An O atom (bonded to 1 In and 2 Ga at 1.84 to 2.09 Å) in a-InGaZnO4 at a low density of 5.24 g/cm³ (defect-free, quenched sample 4) was studied in LAK on r2SCAN geometries (remark: such values missed their lab check; a learned potential made the glass), where its ¹⁷O quadrupole coupling constant (C_Q) equals 4.77 MHz.